Simulation summary

- rhombohedral Sb2Te3 (R-3m), sheet, 1 layer: r2SCAN+D4 conduction-band effective mass 0.11 mₑ
- rhombohedral Al3 Co1 (R-3m, no. 166): PET-OMat-S (machine-learned potential) bulk modulus K 103 GPa
- PtSeTe (P3m1): r2SCAN average DOS within approximately ±0.2 eV of the Fermi level 0.283 states/eV per atom, average electron speed at the Fermi level 5.371 10⁵ m/s
- orthorhombic ordered TaAs0.5P0.5 (Imm2, no. 44): SevenNet-0 (machine-learned potential) mean atomic volume 16.9 Å³/atom
- Sn3S2Se4 (C2/m): PET-OMat-S+D3(BJ) (machine-learned potential) bulk modulus K 34 GPa
- 1T-HfSe2 (P-3m1), sheet, 4 layers: PET-OMat-S+D3(BJ) (machine-learned potential) cleavage energy Ecl 0.45 J m-2
- tetragonal In1 N2 Nb1 (P4/mmm, no. 123): PBE average DOS within approximately ±0.4 eV of the Fermi level 0.454 states/eV per atom
- wurtzite gallium arsenide (P63mc, no. 186), (10-10) face, 17.5 Å film: PBEsol electron affinity χ 4.31 eV [experimental value: GaAs (cubic, F-43m): electron affinity = 4.07 eV]